First-principles data

r2SCAN+rVV10 gives a Br atom (bonded to In of the surface) of reacted HBr (split into Br (on In) and H (on P)) on bare InP(110) (coverage 0.68 per nm²) (remark: other products may be lower) a Br(adsorbate)-In(surface) bond distance of 2.57 angstrom and a height above the topmost non-hydrogen atom of the adsorbate-free surface of 1.6 angstrom.